Simulation summary

With HSE06, we obtain for YTiF6(001) [Fm-3m] (8.2 Å thin film) a magnetic moment of 0.12 μB/atom.